trigonal SmH3 [No. 165] by HSE06 hybrid DFT -> undoped Seebeck coefficient (300 K) 100 μV/K, undoped Seebeck coefficient (600 K) 58 μV/K, undoped Seebeck coefficient (900 K) 42 μV/K
monoclinic Mn2Na3SbO6 [No. 12], calculated at 600 K by r²SCAN+U -> lattice thermal conductivity 2.8 W/(m K), isotopically pure lattice thermal conductivity 2.8 W/(m K), lattice thermal conductivity in 100 nm grains 2.3 W/(m K), lattice thermal diffusivity 0.84 mm²/s, isochoric heat capacity 3.35 MJ/(m³ K), heat capacity weighted anharmonic linewidth percent of frequency 6.0
TlZn(SO4)Cl [P21/c] by r2SCAN meta-GGA -> highest phonon frequency 1240 cm-1, highest longitudinal phonon frequency at gamma 1240 cm-1, mean phonon frequency 379 cm-1, Debye temperature of the mean phonon frequency 728 K, widest phonon gap 312 cm-1, zero point energy 70.5 meV/atom
tetragonal MnTl2CsCl5 [No. 140] by r²SCAN+U+rVV10 -> mean phonon frequency (Cs) 59 cm-1, mean phonon frequency (Tl) 41 cm-1, mean phonon frequency (Mn) 172 cm-1, mean phonon frequency (Cl) 132 cm-1
cubic Co23Hf6 [No. 225] by r2SCAN meta-GGA -> highest mode slope 3.7 cm-1/GPa, highest mode Gruneisen parameter 2.04, least Gruneisen parameter of modes from 50 cm-1 0.99, bulk modulus 182 GPa
monoclinic Cu2P7 [No. 12] by r2SCAN meta-GGA -> volume 17.8 Å³ per atom
monoclinic BaSb2B4O12 [No. 15], electrons as charge carriers by HSE06+SOC -> Seebeck coefficient at 300 K (doping 1e+18 per cm³) -442 μV/K, Seebeck coefficient at 300 K (doping 1e+19 per cm³) -248 μV/K, Seebeck coefficient at 300 K (doping 1e+20 per cm³) -91 μV/K, Seebeck coefficient at 300 K (doping 1e+21 per cm³) -12 μV/K
tetragonal Zn2AgBO4 [No. 121] by r2SCAN meta-GGA -> mean longitudinal polar phonon 66 meV
monoclinic TeOF2 [No. 4] by r2SCAN meta-GGA -> refractive indices for light polarised (at θ = 13° from z and φ = 180° from x) 1.729, refractive indices for light polarised (at θ = 77° from z and φ = 0° from x) 1.764, refractive indices for light polarised (along b) 1.785
CuGaSeS [Cc] by r²SCAN+SOC (remark: The undoped crystal's own electrons and holes change the coefficient by 10 μV/K or more up to 10¹⁸ per cm³ at 900 K, and the second set's often at heavier doping and lower temperature too. Those values hang on the gap, and on giving electrons and holes the same relaxation time. r2SCAN usually makes a gap too narrow. HSE06 gives these bands a gap of 1.72 eV) -> undoped conductivity over relaxation time (best conducting, 600 K) 0.00068 ×10¹⁸ per Ω m s, undoped conductivity over relaxation time (best conducting, 900 K) 0.025 ×10¹⁸ per Ω m s, undoped conductivity over relaxation time (second, 600 K) 0.00058 ×10¹⁸ per Ω m s, undoped conductivity over relaxation time (second, 900 K) 0.022 ×10¹⁸ per Ω m s, undoped conductivity over relaxation time (third, 600 K) 0.00057 ×10¹⁸ per Ω m s, undoped conductivity over relaxation time (third, 900 K) 0.022 ×10¹⁸ per Ω m s
orthorhombic Fe2CaPN [No. 63] by r2SCAN meta-GGA -> rms displacement at 298 K (P, a) 0.066 Å, rms displacement at 298 K (P, b) 0.066 Å, rms displacement at 298 K (P, c) 0.068 Å, rms displacement at 298 K (N, a) 0.078 Å, rms displacement at 298 K (N, b) 0.062 Å, rms displacement at 298 K (N, c) 0.074 Å
rhombohedral Ta2Cr2O11 [No. 166] by r²SCAN+rVV10 -> energy above hull 0.0 meV/atom, cohesive energy 6.08 eV/atom, density 5.08 g/cm³, formation energy with spin-orbit coupling -2.375 eV/atom